DFT results

- Ru diffusion along the Σ7 (321)[-111] symmetric tilt grain boundary in fcc Rh: r²SCAN (remark: this method missed its lab check; may depend on the cell's width) diffusion barrier of the Ru interstitial or interstitialcy along [1-45] 1.61 eV